Simulation summary

[HSE06//r2SCAN+rVV10] hydroxylated monoclinic ZrO2(001), with 7.5 bridging OH per nm², 1.07 nm² cell: Ev of the slab's upper half relative to E_vac = -7.84 eV, lowest unoccupied state in the upper half of the slab, referenced to the vacuum level = -2.32 eV
[r2SCAN+rVV10] Ge(111), with one H on each top Ge atom, after adsorbing 21.7 O per nm², 1.25 nm² cell (remark: a rebuilt layer, which a real surface needn't reach; this method missed its lab check on level shifts): Ev of the slab's upper half relative to E_vac = -6.31 eV, lowest unoccupied state in the upper half of the slab, referenced to the vacuum level = -5.07 eV
[r2SCAN+rVV10] initially bare hexagonal La2O3(0001) after adsorption of 0.8 HBr per nm², 1.20 nm² cell: Ev of the slab's upper half relative to E_vac = -6.08 eV, lowest unoccupied state in the upper half of the slab, referenced to the vacuum level = -1.82 eV
[r2SCAN+rVV10] (0001) surface of GaN with an F : top-Ga ratio of 3 : 4, loaded with 1.0 HF/nm², 1.05 nm² cell (remark: the polar slab has an unscreened field): Ev of the slab's upper half relative to E_vac = -7.74 eV, lowest unoccupied state in the upper half of the slab, referenced to the vacuum level = -5.23 eV